Task: estimate the r²SCAN result for Cs2Ca3F8 (space group C2/m).
Answer: V/N 21.6 Å³ per atom

Q: What does r2SCAN+rVV10 give for Ba8Cu2Ir (space group C2/m, No. 12)?
A: The V/N is 48.6 Å³ per atom.

Q: What does r²SCAN give for AlPd3 (space group I4/mcm, No. 140)?
A: The V/N is 14.6 Å³ per atom.

Task: estimate the r²SCAN result for MgPd4Pt4 (space group I4/mmm, No. 139).
Answer: V/N 15.1 Å³ per atom

Q: What does r²SCAN give for Ca9Sn5 (space group R-3, No. 148)?
A: The V/N is 32.1 Å³ per atom.

Task: estimate the r²SCAN result for HfZrC (space group C2/m).
Answer: V/N 16.8 Å³ per atom

Task: estimate the r²SCAN result for Co6FeGe (space group P-6m2, No. 187).
Answer: V/N 11.2 Å³ per atom

Q: What does r²SCAN give for Hf3ZrCo4 (space group R-3m)?
A: The V/N is 16.1 Å³ per atom.